crystal, space group, system, method, ionization energy [eV]
Ca4NiO6(10-11) slab, "R-3c, #167", "top layer Ca, then O, from the bulk band edges", HSE06, 5.8
Bi3SbSe3(001) slab, "P21/m, #11", "top layer BiSe2, then 2 Bi, from the bulk band edges", r2SCAN+rVV10, 5.1
ordered BeSn0.5Si0.5As2(101) slab, "I-4, #82", "top layer As, then Be and As, from the bulk band edges", HSE06, 5.1
Y2MgVO6(001) slab, "P21/c, #14", "top layer 1.5 O (out of 2 O), then MgV, from the bulk band edges", r2SCAN+U, 4.8
Cu3VTe3Se(11-20) slab, "R3m, #160", "top layer half a plane of Cu2Te2, then CuVTeSe, from the bulk band edges", HSE06, 4.6
spinel cadmium thioindate(310) slab, -, "top layer half a plane of InS2, then S, from the bulk band edges", HSE06, 7.0
BaTiRuO6(0001) slab, "P312, #149", "top layer half a plane of Ba, then 3 O, from the bulk band edges", r²SCAN, 3.7
Cd2OS, Cm, "(010) surface, ending in Cd2OS over Cd2OS, from the bulk band edges", HSE06, 6.4